Calculated properties

| formula | system | theory | remark | result |
|---|---|---|---|---|
| H2* + F* → HF* + H* on Ru(0001) (11.8 F/nm² precoverage) | surface cell area 1.02 nm² | harmonic transition-state theory on rev-vdW-DF2 | this method missed its lab check on clean surfaces' barriers | common logarithm of the rate constant of the forward reaction in s⁻¹ per site, at 200 °C and unit coverages 3.2; common logarithm of the rate constant of the forward reaction in s⁻¹ per site, at 300 °C and unit coverages 4.3; common logarithm of the rate constant of the forward reaction in s⁻¹ per site, at 400 °C and unit coverages 5.0 |
| MoO2Cl2(ads) → MoOCl2(ads) + O(ads) on Mo(110) at a CO precoverage of 7.1 nm⁻² | surface cell area 1.12 nm² | harmonic transition-state theory on rev-vdW-DF2 | this method missed its lab check on clean surfaces' barriers; it may split as it lands; may be too fast, as any rise to the separated fragments isn't counted | log10(k_1/s⁻¹), forward step, T = 200 °C 8.5; log10(k_1/s⁻¹), forward step, T = 300 °C 9.3; log10(k_1/s⁻¹), forward step, T = 400 °C 9.8 |
| reaction Ti(CH3)(NH2)Cp2* → Ti(NH2)Cp2* + CH3* on N/Ti-terminated TiN(100) | - | harmonic transition-state theory on optB88-vdW//rev-vdW-DF2 | the same calculation in rev-vdW-DF2 missed its lab check on barriers; only an estimate, as no saddle converged | log10(k_1/s⁻¹), forward step, T = 200 °C 8.9; log10(k_1/s⁻¹), forward step, T = 300 °C 9.6; log10(k_1/s⁻¹), forward step, T = 400 °C 10.1; base-10 logarithm of the per-site reverse rate constant in s⁻¹ at 300 °C and unit coverages 3.0 |
| reaction Ir(EtCp)(cod)* → Ir(cyclo[C(CHCH3)CHCHCHCH])(cod)* + H* on Ir(111) precovered with 3.7 CO per nm² | 1.61 nm² cell, cod: 1,5-cyclooctadiene | harmonic transition-state theory on RPBE//rev-vdW-DF2 | may be too fast, as any rise to the separated fragments isn't counted; the reactant is unbound in this method, so this means little | log10(k_1/s⁻¹), forward step, T = 200 °C 7.8; log10(k_1/s⁻¹), forward step, T = 300 °C 8.7; log10(k_1/s⁻¹), forward step, T = 400 °C 9.4 |
| Al3Ta(110) surface reaction AlH(CH3)2* → Al(CH3)2* + H* (Al-terminated slab, 17.2 at./nm² of preadsorbed Al) | surface cell area 1.4 nm² | harmonic transition-state theory on RPBE//rev-vdW-DF2 | - | log10(k_1/s⁻¹), forward step, T = 200 °C 7.4; log10(k_1/s⁻¹), forward step, T = 300 °C 8.3; log10(k_1/s⁻¹), forward step, T = 400 °C 8.9; base-10 logarithm of the per-site reverse rate constant in s⁻¹ at 300 °C and unit coverages 9.7; log₁₀ of the surface reaction probability per collision from the gas phase at 300 °C -4.2 |
| the reaction Al(hfac)(CH3)* → Al(hfac)* + CH3* on Al/Cu-terminated η2-CuAl(001) (axes b < c < a) | hfac: hexafluoroacetylacetonate | harmonic transition-state theory on rev-vdW-DF2 | this method missed its lab check on barriers | log10(k_1/s⁻¹), forward step, T = 200 °C -0.5; log10(k_1/s⁻¹), forward step, T = 300 °C 1.8; log10(k_1/s⁻¹), forward step, T = 400 °C 3.4; base-10 logarithm of the per-site reverse rate constant in s⁻¹ at 300 °C and unit coverages 6.9 |
| elementary step Al(N(CH3)2)3Cl* → Al(N(CH3)2)3* + Cl* over the Al–Ru-terminated (110) surface of RuAl | - | harmonic transition-state theory on optB88-vdW//rev-vdW-DF2 | the same calculation in rev-vdW-DF2 missed its lab check on barriers | log10(k_1/s⁻¹), forward step, T = 200 °C 8.1; log10(k_1/s⁻¹), forward step, T = 300 °C 9.0; log10(k_1/s⁻¹), forward step, T = 400 °C 9.7; base-10 logarithm of the per-site reverse rate constant in s⁻¹ at 300 °C and unit coverages 6.4 |
| the reaction Co(cyclo[CCHCHCHCH])(Cp)* → Co(Cp)* + cyclo[CCHCHCHCH]* on Co/Si-terminated CoSi(100) | - | harmonic transition-state theory on RPBE//rev-vdW-DF2 | an adsorbate's ring lies on the surface, and has nearly left its metal | log10(k_1/s⁻¹), forward step, T = 200 °C 8.5; log10(k_1/s⁻¹), forward step, T = 300 °C 9.3; log10(k_1/s⁻¹), forward step, T = 400 °C 9.9 |
| reaction cyclo[C(CH)CCHCHCH]* → cyclo[CCCHCHCH]* + CH* on Si-terminated ZrSi2(021) (axes c < a < b) | - | harmonic transition-state theory on rev-vdW-DF2 | this method missed its lab check on barriers; a much lower path may exist | log10(k_1/s⁻¹), forward step, T = 200 °C -6.8; log10(k_1/s⁻¹), forward step, T = 300 °C -3.3; log10(k_1/s⁻¹), forward step, T = 400 °C -0.8; base-10 logarithm of the per-site reverse rate constant in s⁻¹ at 300 °C and unit coverages -3.3 |
| the reaction Pt(CH3)3(Cp)* → Pt(CH3)2(Cp)* + CH3* on Si-terminated PtSi(011) (axes b < a < c) precovered with 17.7 Pt per nm² | 1.58 nm² cell | harmonic transition-state theory on rev-vdW-DF2 | this method missed its lab check on clean surfaces' barriers; an adsorbed state may be short-lived; the barrier may be far too high, as the path may not begin at the reactant's lowest pose; may be too fast, as any rise to the separated fragments isn't counted | log10(k_1/s⁻¹), forward step, T = 200 °C 4.9; log10(k_1/s⁻¹), forward step, T = 300 °C 6.5; log10(k_1/s⁻¹), forward step, T = 400 °C 7.6 |
| reaction Rh(acac)(cod)* → Rh(cyclo[CH2CH2CHCHCH2CHCHCH])(acac)* + H* on Rh(211) precovered with 1.1 acac per nm² | 1.78 nm² cell, acac: acetylacetonate, cod: 1,5-cyclooctadiene | harmonic transition-state theory on optB88-vdW//rev-vdW-DF2 | the same calculation in rev-vdW-DF2 missed its lab check on clean surfaces' barriers; may be too fast, as any rise to the separated fragments isn't counted | log10(k_1/s⁻¹), forward step, T = 200 °C 7.7; log10(k_1/s⁻¹), forward step, T = 300 °C 8.7; log10(k_1/s⁻¹), forward step, T = 400 °C 9.3; log10 of the reactive sticking coefficient at 300 °C, neglecting site blocking by the layer 0.0 |
| reaction Al(iPr-amd)Cl* → AlCl* + iPr-amd* on Al-terminated NiAl(100) | iPr-amd: N,N'-diisopropylacetamidinate | harmonic transition-state theory on optB88-vdW//rev-vdW-DF2 | the same calculation in rev-vdW-DF2 missed its lab check on barriers; DFT didn't follow the whole path | log10(k_1/s⁻¹), forward step, T = 200 °C 2.4; log10(k_1/s⁻¹), forward step, T = 300 °C 4.3; log10(k_1/s⁻¹), forward step, T = 400 °C 5.7; base-10 logarithm of the per-site reverse rate constant in s⁻¹ at 300 °C and unit coverages 0.6 |